{"compound": "TlCu2InCl6", "space_group": "R-3", "system": "at 2 GPa", "method": "SCAN0", "calculated energy band gap [eV]": 4.10}
{"compound": "In2Te", "space_group": "P-3m1", "method": "WC", "DOS near EF (about ±0.2 eV) [states/eV per atom]": 0.311}